Calculated properties

an O vacancy in amorphous InGaZnO4 of low density (5.53 g/cm³), 168-atom sample no. 8, Fermi level at the conduction band minimum, against ½O2 / HSE06 (relaxed in HSE06) (remark: a learned potential made the glass; not checked against measurements) / lowest formation energy plus long-range migration barrier (charge +2) 4.13 eV
V_O defect in amorphous In-Ga oxide, In/Ga = 3/1, 180-atom cell, configuration 1, Fermi energy at the conduction band edge, ½O<sub>2</sub> reference / HISS (remark: a learned potential made the glass; not checked against measurements) / lowest formation energy plus long-range migration barrier (charge +2) 3.72 eV